DFT results

Task: estimate the PBEsol result for orthorhombic PbCuSm (Cmc21).
Answer: magnetic moment 1.85 μ_B/atom